Experimentally, unstrained Ge2Sb2Te5 (hexagonal, P-3m1) has an optical gap of 0.5 eV. At the HSE06 hybrid DFT level, hexagonal GST-225 (-2% equibiaxial strain in (0001)) shows a computed band gap of 0.32 eV.